Calculated properties

Within MS0, ZnAg2GeS2Te2 [Fmm2, #42] is found to have a theoretical bandgap energy of 0.00 eV.

Within HSE06, YCsTe2 [P6_3/mmc, #194] is found to have a theoretical bandgap energy of 2.07 eV.

Ti4RuCu [P4/mmm] (on the lattice of Ti4RuAg) was studied in HSE03, where its theoretical bandgap energy equals 0.00 eV.

ScCu2AlO4 [P-3m1] was studied in DD-RSH-CAM, where its theoretical bandgap energy equals 4.29 eV.

Within CAM-B3LYP, LiNaO2 [P6_3/mmc, #194] is found to have a theoretical bandgap energy of 7.01 eV.

Ti2BaAs2O [P4/mmm, #123] was studied in HSE06, where its theoretical bandgap energy equals 0.00 eV.

HgMn4S2Te3 [R3m] was studied in r2SCAN (remark: not the ground state), where its theoretical bandgap energy equals 0.30 eV.

zinc-blende AlAs [F-43m] (+3% uniaxial strain along [110], other dimensions held) was studied in LDA, where its theoretical bandgap energy equals 1.27 eV. When unstrained AlAs (zincblende, F-43m) is measured, the band gap is 2.15 eV (298 K).